Calculated properties

formula & space group & theory & lightness (L*) & CIELAB a* & b* (CIELAB color) & C*$_{ab}$ \\
\hline
Al$_2$NiY & Cmmm & r2SCAN & 74 & 1 & 10 & 10 \\